r²SCAN+U (U by linear response) gives Cr₃KS₅ in C2/m (element: Cr) a band gap by r2SCAN+U, with its own U and no V of 1.50 eV.